Simulation summary

We ran PBEsol (partly with r2SCAN force constants) + T-matrix on Ti on C's site in 4H-SiC (space group P63mc) (4H polytype, hexagonal (h) C site, charge +2, Ti relaxed off the site, like an interstitial beside a vacancy) (remark: not checked against measurements; the defect's scattering is probably a little low; a charged defect's resonance can depend on the cell's size; from a small supercell, whose images affect the defect strongly) and found that its lowest resonant phonon-scattering frequency, sharp or broad, from the scattering phase shifts is 4.6 THz.
We ran r2SCAN + T-matrix on a Mg-on-Si substitution (MgSi) in beta-Si3N4 (space group P63/m, no. 176) (neutral defect with 2 unpaired electrons) (remark: not checked against measurements; leaves out scattering by the defect's spin or reorientation; this method makes the pure crystal's conductivity far too high; the force constants are rough; sensitive to a small gap between the defect's levels) and found that its lowest resonant phonon-scattering frequency, sharp or broad, from the scattering phase shifts is 5.4 THz.
When a Br-on-O substitution (BrO) in ZnInGaO4 (space group R3m, no. 160) (ordered structural model, O site with 1 Ga and 3 Zn nearest neighbors, q = +1) is calculated with PBEsol (partly with r2SCAN force constants) + T-matrix (remark: not checked against measurements; the defect's scattering is probably a little low; a charged defect's resonance can depend on the cell's size; the real, disordered material conducts heat much less well), the lowest resonant phonon-scattering frequency, sharp or broad, from the scattering phase shifts is 2.0 THz.